First-principles data

Formula & Space group & Method & Result \\
\hline
YPd4Ga2 & P42/mnm & r2SCAN meta-GGA & electrons per atom (filled shells, Y 4d) 1.9; band centre from the Fermi level (filled shells, Y 4d) -2.69 eV; electrons per atom (filled shells, Pd 4d) 9.3; band centre from the Fermi level (filled shells, Pd 4d) -3.19 eV; electrons per atom (filled shells, Ga 4s) 1.2; band centre from the Fermi level (filled shells, Ga 4s) -7.05 eV \\
orthorhombic IrSr₃Ba & No. 63 & r2SCAN+rVV10 & electrons per atom (filled shells, Ba 5p) 6.0; band centre from the Fermi level (filled shells, Ba 5p) -14.16 eV; electrons per atom (filled shells, Ir 5d) 8.9; band centre from the Fermi level (filled shells, Ir 5d) -1.79 eV \\